a (110)-oriented WRhPt surface (I4mm, tetragonal) (9.7 Å film) was studied in r2SCAN+rVV10, where its density of states within about 0.2 eV of the Fermi level equals 0.992 states/eV per atom.
Within r2SCAN+D3(BJ), a sheet of 1T-HfTe2 (P-3m1) (1 layer) is found to have a density of states within about 0.2 eV of the Fermi level of 0.185 states/eV per atom.
Within DFT (PBEsol), a (110)-oriented YZrN2 surface (P4/mmm, tetragonal) (4.7 Å film) is found to have a density of states within about 0.2 eV of the Fermi level of 0.427 states/eV per atom.
Ba2MgSn6 (P-3m1) was studied in r2SCAN meta-GGA (remark: doubtful), where its density of states within about 0.2 eV of the Fermi level equals 0.419 states/eV per atom.
Within vdW-DF3-opt2, a (110)-oriented Zr2TiNbN4 surface (P4mm, tetragonal) (11.1 Å film) is found to have a density of states within about 0.2 eV of the Fermi level of 0.387 states/eV per atom.
Within SG4, a (001)-oriented Au2Cu3 surface (Immm, orthorhombic) (14.6 Å film) is found to have a density of states within about 0.2 eV of the Fermi level of 0.301 states/eV per atom.
Within r2SCAN meta-GGA, a (010) film of Ge3O4 (about 12 Å thick, with Se for the outermost O) is found to have a density of states within about 0.2 eV of the Fermi level of 0.064 states/eV per atom.
CaAl4 (I4/mmm) was studied in HISS, where its density of states within about 0.2 eV of the Fermi level equals 0.233 states/eV per atom.
Within r2SCAN meta-GGA, LiMgPdSn (F-43m, cubic) is found to have a density of states within about 0.2 eV of the Fermi level of 0.258 states/eV per atom and a mean Fermi velocity of 10.17 10⁵ m/s.
a (100)-oriented In6GaSn2 surface (C2/m, monoclinic) (12.4 Å film) was studied in mBEEF (remark: doubtful), where its density of states within about 0.2 eV of the Fermi level equals 0.451 states/eV per atom.
Within HSE06 hybrid DFT, a (10-10)-oriented Zr3PdAu2Zn3 surface (P-62m, hexagonal) (12.9 Å film) is found to have a density of states within about 0.2 eV of the Fermi level of 0.619 states/eV per atom.
A freestanding sheet of TaSn2SSe5 (Cm, monoclinic) (1 layer) was studied in HSE12, where its density of states within about 0.2 eV of the Fermi level equals 0.137 states/eV per atom.
Within r2SCAN+rVV10, a (10-11)-oriented Ti2In2N surface (R-3m, rhombohedral) (10.8 Å film) is found to have a density of states within about 0.2 eV of the Fermi level of 0.633 states/eV per atom.
Within HSEsol, a (100)-oriented TiV5 surface (Cmmm, orthorhombic) (6.4 Å film) is found to have a density of states within about 0.2 eV of the Fermi level of 1.005 states/eV per atom.
Within OFR2, a (110)-oriented HfRhNiSn surface (F-43m, cubic) (6.7 Å film) is found to have a density of states within about 0.2 eV of the Fermi level of 0.654 states/eV per atom.
a (001)-oriented Sr2Ga2Ge surface (C2/m, monoclinic) (10.5 Å film) was studied in r2SCAN meta-GGA, where its density of states within about 0.2 eV of the Fermi level equals 0.404 states/eV per atom.
Y4ScS4 (I4/m) was studied in TASK, where its density of states within about 0.2 eV of the Fermi level equals 0.582 states/eV per atom.
Hf3Pd2NiGaAl2 (Amm2) was studied in r2SCAN meta-GGA, where its density of states within about 0.2 eV of the Fermi level equals 0.289 states/eV per atom.
a (11-20)-oriented AuSn2Sb surface (R-3m, rhombohedral) (8.4 Å film) was studied in DFT-LDA, where its density of states within about 0.2 eV of the Fermi level equals 0.447 states/eV per atom.
Within r2SCAN meta-GGA, the (100) surface of Ti2NiAs (P21/m) (9.3 Å film) is found to have a density of states within about 0.2 eV of the Fermi level of 0.869 states/eV per atom.
Within rVV10, a freestanding sheet of BiTeSe4 (P-1, triclinic) (1 layer) is found to have a density of states within about 0.2 eV of the Fermi level of 0.633 states/eV per atom.
Within r2SCAN+SOC, the (11-20) surface of BaPdZnAl (R3m) (8.7 Å film) (remark: doubtful) is found to have a density of states within about 0.2 eV of the Fermi level of 0.709 states/eV per atom.
A (110)-cut slab of W6Ag (about 8 Å thick ({521} on the underlying cubic axes)) was studied in vdW-DF2, where its density of states within about 0.2 eV of the Fermi level equals 0.885 states/eV per atom.
Within HSE06 hybrid DFT, a (110)-oriented Hf3Fe2Cu surface (P4/mmm, tetragonal) (8.7 Å film) is found to have a density of states within about 0.2 eV of the Fermi level of 0.550 states/eV per atom.